{"compound": "ZnZrTi₂", "space_group": "P4mm", "method": "PBEsol", "elastic constant C13 [GPa]": 104.8, "elastic constant C33 [GPa]": 140.6, "elastic constant C44 [GPa]": 75.50, "unscreened plasma energy averaged over polarisation directions [eV]": 3.848, "Drude ħω_p (ab-plane component) [eV]": 4.146, "intraband plasma frequency ωp (E ∥ c) [eV]": 3.168}
{"compound": "NiYB₂", "space_group": "Amm2", "system": "+0.75% strain applied along the [100] axis", "method": "CHGNet 0.3.0 (machine-learned potential)", "remark": "without LO-TO splitting", "maximum zone-center phonon frequency (no LO-TO splitting) [cm⁻¹]": 882}